compound & symmetry & functional & remark & E$_{mix}$ (ref. Ga$_{3}$AlN$_{2}$P$_{2}$ and Ga$_{3}$AlN$_{2}$Sb$_{2}$, both Cmm2) [meV per atom] \\
\hline
AlGa$_{3}$N$_{2}$SbP & Cm, No. 8 & GGA-PBEsol & doubtful: the cell and its end members may not have kept one structure & 72.58 \\